DFT results

formula & system & theory & remark & trap energy above the o-Hf0.5Zr0.5O2 valence band maximum, +2/+1 transition [eV] & trap energy above the o-Hf0.5Zr0.5O2 valence band maximum, +1/0 transition [eV] \\
\hline
O-vacancy defect near the Hf0.5Zr0.5O2(100) (orthorhombic)/SiO2 (amorphous) interface & 4.5 Å into the orthorhombic Hf0.5Zr0.5O2 from interface 1, at a site bonded to 2 Hf + 1 Zr & TASK & one site in one model; the same calculation in HSE06 missed its lab check & 3.38 & 3.87 \\